DFT results

Q: What does PET-OMat-S (machine-learned potential) give for KGe<sub>2</sub>Br<sub>5</sub> (No. 140)?
A: The ΔE<sub>f</sub> is -1.0 eV atom⁻¹.

Task: estimate the PBEsol result for Ti4MoN5 (P-6m2).
Answer: cell volume per atom 10 Å³/atom